Crystal & Theory & Remark & Thermochemical threshold at 0 K [eV] \\
\hline
the gas-phase dissociative ionization e⁻ + TeH(NHMe) → TeH⁺ + NHMe + 2 e⁻ & r2SCAN-D4//ωB97X-D3(BJ) & not checked against measurements & 10.74 \\
ionizing collision of an electron with a free BH$_{2}$(CO) molecule producing BH(CO) + H⁺ + 2e & ωB97M-V//ωB97X-D3(BJ) & not checked against measurements & 17.27 \\